Calculated properties

- monoclinic Sb4Se4TeS in P2/m, under biaxial strain of -1.5% in the (001) plane: HSE06+D3(BJ) calculated minimum direct band gap 0.148 eV, E_strain 3.730 meV/atom, ⟨σ∥⟩ (tension positive) -1.586 GPa
- tetragonal VAuGa2 in P4/mmm: DFT (LDA) volume 14.6 Å3/atom
- rhombohedral HgCd5S4Te2 in R3: DFT-r2SCAN directionally averaged hole effective mass (harmonic mean) 0.271 m₀
- monoclinic K2ScSbS4 in P2/m: r2SCAN+rVV10 directionally averaged hole effective mass (harmonic mean) 0.630 m₀